Simulation summary

AgCu₂I₄ (P4̄2m, no. 111) was studied in PET-MAD-S 1.6 (machine-learned potential), where its elastic constant C44 equals 9.89 GPa, its Poisson's ratio (Hill average) equals 0.337, its longitudinal speed of sound in a polycrystal equals 2.463 km/s, its transverse speed of sound in a polycrystal equals 1.220 km/s and its elastic Debye temperature equals 128.0 K.
PbSWO₆ (P3, no. 143) was studied in SevenNet-0 (machine-learned potential), where its elastic constant C44 equals 11.32 GPa, its Poisson's ratio (Hill average) equals 0.364, its longitudinal speed of sound in a polycrystal equals 2.972 km/s, its transverse speed of sound in a polycrystal equals 1.376 km/s and its elastic Debye temperature equals 184.7 K.
In₃Al₄P₆As (R3m, no. 160) was studied in PET-OMat-S (machine-learned potential), where its elastic constant C44 equals 33.22 GPa, its Poisson's ratio (Hill average) equals 0.271, its Vickers hardness (empirical estimate) equals 5.655 GPa, its longitudinal speed of sound in a polycrystal equals 5.752 km/s, its transverse speed of sound in a polycrystal equals 3.226 km/s and its elastic Debye temperature equals 373.1 K.
InGa₃P₃Sb (R3m, no. 160) was studied in GGA-PBEsol, where its elastic constant C44 equals 34.41 GPa, its Poisson's ratio (Hill average) equals 0.267, its Vickers hardness (empirical estimate) equals 5.647 GPa, its longitudinal speed of sound in a polycrystal equals 4.970 km/s, its transverse speed of sound in a polycrystal equals 2.800 km/s and its elastic Debye temperature equals 324.1 K.
Ta₄Mo (R3̄m, no. 166) was studied in SevenNet-l3i5 (machine-learned potential), where its elastic constant C44 equals 30.52 GPa, its Poisson's ratio (Hill average) equals 0.434, its longitudinal speed of sound in a polycrystal equals 4.011 km/s, its transverse speed of sound in a polycrystal equals 1.365 km/s and its elastic Debye temperature equals 177.2 K.
Within GGA-PBEsol, YCu₂Pb (Fm3̄m, no. 225) is found to have an elastic constant C44 of 39.28 GPa, a Poisson's ratio (Hill average) of 0.342, a longitudinal speed of sound in a polycrystal of 3.612 km/s, a transverse speed of sound in a polycrystal of 1.771 km/s and an elastic Debye temperature of 224.1 K.
Within EAM (force field), Co2Ag3 (R-3m) is found to have an elastic constant C44 of 43.11 GPa, a Poisson's ratio (Hill average) of 0.345, a longitudinal speed of sound in a polycrystal of 4.588 km/s, a transverse speed of sound in a polycrystal of 2.231 km/s and an elastic Debye temperature of 303.7 K.
Within PET-MAD-S 1.6 (machine-learned potential), ScAg₂In₄ (P4/mmm, no. 123) is found to have an elastic constant C44 of 28.07 GPa, a Poisson's ratio (Hill average) of 0.332, a longitudinal speed of sound in a polycrystal of 3.449 km/s, a transverse speed of sound in a polycrystal of 1.728 km/s and an elastic Debye temperature of 205.4 K.